{"compound": "Cd3Hg5O8", "space_group": "P1", "method": "evGW0@PBEsol", "theoretical band gap [eV]": 1.39}
{"compound": "Zr2RuPt3Si4", "space_group": "P-4m2", "system": "at 20 GPa", "method": "WC", "theoretical band gap [eV]": 0.00}
{"compound": "CsZnCdBO3Cl2", "space_group": "R3", "system": "at 1.5 GPa", "method": "r2SCAN", "theoretical band gap [eV]": 3.72}
{"compound": "HfZr2Se6", "space_group": "P-31c", "system": "+1% biaxial strain in the (0001) plane", "method": "HSE12s", "theoretical band gap [eV]": 1.05}
{"compound": "spinel cadmium aluminum oxide", "space_group": "Fd-3m", "system": "at 4 GPa", "method": "HSE06", "theoretical band gap [eV]": 4.63}
{"compound": "NaVBr6", "space_group": "F-43m", "method": "TASK", "theoretical band gap [eV]": 0.63}
{"compound": "PbMgS2", "space_group": "I-42d", "method": "MN15", "theoretical band gap [eV]": 2.86}
{"compound": "LiLa2NbO6", "space_group": "P21/c", "system": "+2.4% biaxial strain in the (001) plane", "method": "HSE06", "theoretical band gap [eV]": 5.06}
{"compound": "Ge2Te5", "space_group": "C2/m", "method": "evGW0@r2SCAN", "theoretical band gap [eV]": 0.69}
{"compound": "pyrite-type ruthenia", "method": "SCAN+rVV10", "theoretical band gap [eV]": 0.00, "lab value": "RuO2 (phase not stated): band gap 0 eV (metallic, no gap)"}
{"compound": "Ta2MnAu9", "space_group": "P4/mmm", "method": "HSE06", "theoretical band gap [eV]": 0.00}
{"compound": "TlTe", "space_group": "I4/mcm", "system": "on the lattice of TlSe", "method": "PBEsol", "theoretical band gap [eV]": 0.00}
{"compound": "Ga2Al4P3As3", "space_group": "Pm", "system": "-1.5% biaxial strain in the (001) plane, other dimensions held", "method": "mBJ", "theoretical band gap [eV]": 1.89}
{"compound": "NiAs-type titanium(II) telluride", "system": "at 3 GPa", "method": "HSE06", "theoretical band gap [eV]": 0.00}
{"compound": "La3YLu2O9", "space_group": "P3m1", "system": "(10-10) plane strained biaxially by -3%", "method": "r2SCAN", "theoretical band gap [eV]": 4.01}
{"compound": "CoWAs2", "space_group": "P6_3/mmc", "method": "HSE06", "theoretical band gap [eV]": 0.00}
{"compound": "La3CoAlS7", "space_group": "P6_3", "system": "spin polarization neglected", "method": "HSE06", "theoretical band gap [eV]": 0.00}
{"compound": "Sr2CuCrO3S", "space_group": "Pmmn", "system": "parallel spin configuration", "method": "M08-HX", "remark": "doubtful", "theoretical band gap [eV]": 5.21}
{"compound": "B4P3As", "space_group": "I-42m", "method": "GW (G0W0@HSE06)", "theoretical band gap [eV]": 2.14}
{"compound": "Ni7CuN2", "space_group": "P4/mmm", "system": "with the lattice vectors of Mn7CuN2", "method": "HSE06", "theoretical band gap [eV]": 0.00}
{"compound": "ZnN6", "space_group": "C2", "system": "-3% biaxial strain parallel to (001), zero out-of-plane strain", "method": "PBEsol", "theoretical band gap [eV]": 3.16}
{"compound": "beta-moly disilicide", "system": "under uniaxial strain of +3% in the [0001] direction", "method": "HSE06", "theoretical band gap [eV]": 0.65}
{"compound": "NiAuCu3In", "space_group": "P3m1", "method": "HSE06", "theoretical band gap [eV]": 0.00}
{"compound": "half-Heusler TiPtGe", "space_group": "F-43m", "system": "-0.75% uniaxial strain along [110]", "method": "HSE06", "theoretical band gap [eV]": 1.61}